First-principles data

a-In–Ga–Zn–O with cation ratio In:Ga:Zn = 3:1:2, O atom (bonded to 2 In and 1 Ga at 1.84 to 2.16 Å), defect-free, quenched sample 4 by LAK on r2SCAN geometries (remark: such values missed their lab check; a learned potential made the glass) => ¹⁷O NMR quadrupolar coupling parameter C_Q 5.80 MHz
amorphous Ga<sub>2</sub>O<sub>3</sub>, O atom (bonded to 3 Ga at 1.84 to 1.98 Å), defect-free, quenched sample 2 by r2SCAN with semicore states (remark: such values missed their lab check; a learned potential made the glass) => ¹⁷O NMR quadrupolar coupling parameter C_Q 5.12 MHz
a-InGaZnO<sub>4</sub> model prepared by cooling at 270 K/ps, O atom (bonded to 2 In and 2 Zn; 3.33 Å from the defect) at an O vacancy holding one H (charge -1; as H on metal; the missing O was bonded to 2 In and 2 Ga; nearest metals Ga at 2.1 Å, In at 2.4 Å, Ga at 2.4 Å, In at 2.8 Å and In at 3.2 Å) by LAK on r2SCAN geometries (remark: such values missed their lab check; a learned potential made the glass; it may ionize in a larger cell; metals trap two of the electrons, and in HSE06 such forms are almost never as stable as charge +1; includes a lasting rearrangement of the glass) => ¹⁷O NMR quadrupolar coupling parameter C_Q -3.07 MHz
amorphous In-Ga-Zn oxide (In:Ga:Zn = 1:3:2), O atom (bonded to 2 Ga and 1 Zn; 2.51 Å from the defect) at an O vacancy holding two H (charge 0; as two H on metals; the missing O was bonded to 1 In, 1 Ga and 2 Zn; nearest metals Zn at 1.7 Å, Ga at 1.9 Å, Zn at 2.3 Å, In at 2.4 Å and Zn at 3.5 Å) by LAK on r2SCAN geometries (remark: such values missed their lab check; a learned potential made the glass) => ¹⁷O NMR quadrupolar coupling parameter C_Q 3.82 MHz
a-In–Ga–Zn–O with cation ratio In:Ga:Zn = 4:1:1, O atom (bonded to 1 In, 2 Ga and 1 Zn at 1.90 to 2.17 Å), defect-free, quenched sample 4 by r2SCAN (remark: such values missed their lab check; a learned potential made the glass) => ¹⁷O NMR quadrupolar coupling parameter C_Q 3.13 MHz, EFG tensor asymmetry 0.23
a-In–Ga–Zn–O with cation ratio In:Ga:Zn = 3:2:1, O atom (bonded to 2 In and 2 Ga; 3.96 Å from the defect) at an O vacancy (charge 0; the missing O was bonded to 3 In and 1 Ga; nearest metals Ga at 1.4 Å, In at 1.8 Å, In at 2.3 Å, In at 2.9 Å and Ga at 3.7 Å) by LAK on r2SCAN geometries (remark: such values missed their lab check; a learned potential made the glass; the structure isn't a minimum in HSE06) => ¹⁷O NMR quadrupolar coupling parameter C_Q 2.85 MHz
amorphous ternary oxide containing indium and zinc in a mole ratio of 1 to 2, O atom (neighbours Zn at 1.88 Å (which has 3 O), In at 2.16 Å (5 O), In at 2.23 Å (6 O), In at 2.51 Å (6 O); 2.62 Å from the defect) at an O vacancy (charge +2; the missing O was bonded to 2 In and 2 Zn; nearest metals In at 2.2 Å, Zn at 2.3 Å, Zn at 2.4 Å, In at 2.6 Å and Zn at 3.4 Å) by r2SCAN (remark: such values missed their lab check; a learned potential made the glass; includes a lasting rearrangement of the glass; the sign means little, as η is near 1) => ¹⁷O NMR quadrupolar coupling parameter C_Q 1.49 MHz, EFG tensor asymmetry 0.96
amorphous In-Ga-Zn oxide (In:Ga:Zn = 1:1:4), O atom (bonded to 1 In, 1 Ga and 2 Zn at 1.84 to 2.28 Å), defect-free, quenched sample 2 by r2SCAN (remark: such values missed their lab check; a learned potential made the glass) => ¹⁷O NMR quadrupolar coupling parameter C_Q 2.92 MHz, EFG tensor asymmetry 0.65
a-In–Ga–Zn–O with cation ratio In:Ga:Zn = 5:1:6, O atom (bonded to 1 In and 2 Zn; 2.65 Å from the defect) at an O vacancy (charge +2; the missing O was bonded to 2 In and 2 Zn; nearest metals In at 2.2 Å, Zn at 2.2 Å, Zn at 2.2 Å, In at 2.3 Å and Zn at 3.6 Å) by HSE06 on r2SCAN geometries (remark: such values missed their lab check; a learned potential made the glass; includes a lasting rearrangement of the glass) => ¹⁷O NMR quadrupolar coupling parameter C_Q 4.58 MHz
a-In–Ga–Zn–O with cation ratio In:Ga:Zn = 3:1:1, O atom (bonded to 2 In and 1 Zn; 3.64 Å from the defect) at interstitial H (charge +1; as a hydroxyl; nearest metals In at 2.6 Å, In at 2.7 Å, Zn at 2.9 Å, In at 2.9 Å and In at 3.1 Å) by LAK on r2SCAN geometries (remark: such values missed their lab check; a learned potential made the glass) => ¹⁷O NMR quadrupolar coupling parameter C_Q 4.19 MHz
amorphous ternary oxide containing indium and gallium in a mole ratio of 1 to 2, O atom (bonded to 1 In and 2 Ga at 1.82 to 2.08 Å), defect-free, quenched sample 2 by r2SCAN (remark: such values missed their lab check; a learned potential made the glass) => ¹⁷O NMR quadrupolar coupling parameter C_Q 4.86 MHz, EFG tensor asymmetry 0.38
amorphous ternary oxide containing indium and gallium in a mole ratio of 2 to 1, O atom (bonded to 2 In and 1 Ga at 1.86 to 2.10 Å), defect-free, quenched sample 1 by r2SCAN with semicore states (remark: such values missed their lab check; a learned potential made the glass) => ¹⁷O NMR quadrupolar coupling parameter C_Q 5.54 MHz
amorphous In-Zn oxide (In:Zn = 1:5), O atom (bonded to 4 Zn at 1.90 to 2.02 Å), defect-free, quenched sample 2 by r2SCAN with semicore states (remark: such values missed their lab check; a learned potential made the glass) => ¹⁷O NMR quadrupolar coupling parameter C_Q 2.19 MHz
a-In–Ga–Zn–O with cation ratio In:Ga:Zn = 2:1:1, O atom (bonded to 1 In, 1 Ga and 1 Zn; 2.93 Å from the defect) at an O vacancy holding two H (charge +2; as one H on metal and a hydroxyl; the missing O was bonded to 4 In; nearest metals In at 2.0 Å, In at 2.3 Å, In at 2.4 Å, In at 2.7 Å and In at 3.6 Å) by HSE06 on r2SCAN geometries (remark: such values missed their lab check; a learned potential made the glass) => ¹⁷O NMR quadrupolar coupling parameter C_Q 2.43 MHz
amorphous In<sub>2</sub>O<sub>3</sub>, O atom (bonded to 3 In; 3.82 Å from the defect) at an O vacancy holding one H (charge +1; as H on metal; the missing O was bonded to 3 In; nearest metals In at 1.9 Å, In at 2.3 Å, In at 2.4 Å, In at 3.4 Å and In at 4.0 Å) by LAK on r2SCAN geometries (remark: such values missed their lab check; a learned potential made the glass) => ¹⁷O NMR quadrupolar coupling parameter C_Q 3.40 MHz
a-In–Ga–Zn–O with cation ratio In:Ga:Zn = 1:2:1, O atom (bonded to 2 In and 2 Ga; 3.20 Å from the defect) at an O vacancy holding one H (charge -1; as H on metal; the missing O was bonded to 1 In, 1 Ga and 1 Zn; nearest metals In at 2.0 Å, Zn at 2.1 Å, Ga at 2.6 Å, Ga at 3.2 Å and Zn at 3.5 Å) by LAK on r2SCAN geometries (remark: such values missed their lab check; a learned potential made the glass; metals trap two of the electrons, and in HSE06 such forms are almost never as stable as charge +1; includes a lasting rearrangement of the glass) => ¹⁷O NMR quadrupolar coupling parameter C_Q 2.64 MHz
a-In–Ga–Zn–O with cation ratio In:Ga:Zn = 4:2:3, O atom (bonded to 3 In; to 4 In without the defect; 3.56 Å from the defect) at an O vacancy (charge 0; the missing O was bonded to 4 In; nearest metals In at 2.2 Å, In at 2.2 Å, In at 2.4 Å, In at 2.4 Å and In at 3.1 Å) by HSE06 on r2SCAN geometries (remark: such values missed their lab check; a learned potential made the glass; the sign means little, as η is near 1) => ¹⁷O NMR quadrupolar coupling parameter C_Q -4.98 MHz
a-In–Ga–Zn–O with cation ratio In:Ga:Zn = 2:3:1, O atom (bonded to 1 In, 1 Ga and 2 Zn; to 1 In, 1 Ga and 1 Zn without the defect; 2.57 Å from the defect) at interstitial H (charge -1; as a hydroxyl; nearest metals Ga at 2.4 Å, In at 2.6 Å, Ga at 2.6 Å, In at 3.0 Å and Zn at 3.1 Å) by r2SCAN (remark: such values missed their lab check; a learned potential made the glass; metals trap two of the electrons, and in HSE06 such forms are almost never as stable as charge +1) => ¹⁷O NMR quadrupolar coupling parameter C_Q -1.64 MHz, EFG tensor asymmetry 0.72
a-In–Ga–Zn–O with cation ratio In:Ga:Zn = 2:2:1, O atom (bonded to 1 In and 2 Ga at 1.85 to 2.42 Å), defect-free, quenched sample 8 by r2SCAN (remark: such values missed their lab check; a learned potential made the glass) => ¹⁷O NMR quadrupolar coupling parameter C_Q 3.40 MHz, EFG tensor asymmetry 0.39
amorphous ternary oxide containing indium and gallium in a mole ratio of 1 to 5, O atom (bonded to 3 Ga at 1.86 to 1.89 Å), defect-free, quenched sample 2 by r2SCAN (remark: such values missed their lab check; a learned potential made the glass) => ¹⁷O NMR quadrupolar coupling parameter C_Q 4.99 MHz, EFG tensor asymmetry 0.49
amorphous ternary oxide containing indium and zinc in a mole ratio of 1 to 3, O atom (bonded to 2 In and 2 Zn; 3.23 Å from the defect) at interstitial H (charge +1; as a hydroxyl; nearest metals Zn at 2.5 Å, In at 2.6 Å, Zn at 2.6 Å, Zn at 2.6 Å and Zn at 2.6 Å) by LAK on r2SCAN geometries (remark: such values missed their lab check; a learned potential made the glass) => ¹⁷O NMR quadrupolar coupling parameter C_Q 2.20 MHz
a-In–Ga–Zn–O with cation ratio In:Ga:Zn = 1:1:2, O atom (neighbours Zn at 1.96 Å (which has 4 O), In at 2.17 Å (4 O), In at 2.18 Å (6 O), In at 2.22 Å (5 O); 2.86 Å from the defect) at an O vacancy holding one H (charge +1; as H on metal; the missing O was bonded to 2 In and 2 Zn; nearest metals Zn at 1.9 Å, In at 2.1 Å, In at 2.5 Å, Zn at 3.0 Å and Ga at 3.4 Å) by r2SCAN (remark: such values missed their lab check; a learned potential made the glass) => ¹⁷O NMR quadrupolar coupling parameter C_Q 1.77 MHz, EFG tensor asymmetry 0.69
a-In–Ga–Zn–O with cation ratio In:Ga:Zn = 5:1:3, O atom (bonded to 3 In; 2.90 Å from the defect) at interstitial H (charge +1; as a hydroxyl; nearest metals Zn at 2.4 Å, In at 2.7 Å, In at 2.9 Å, In at 2.9 Å and In at 2.9 Å) by HSE06 on r2SCAN geometries (remark: such values missed their lab check; a learned potential made the glass; includes a lasting rearrangement of the glass) => ¹⁷O NMR quadrupolar coupling parameter C_Q 6.09 MHz
amorphous ternary oxide containing indium and zinc in a mole ratio of 1 to 1, O atom (bonded to 1 In and 2 Zn at 1.89 to 2.07 Å), defect-free, quenched sample 2 by HSE06 on r2SCAN geometries (remark: such values missed their lab check; a learned potential made the glass) => ¹⁷O NMR quadrupolar coupling parameter C_Q 4.99 MHz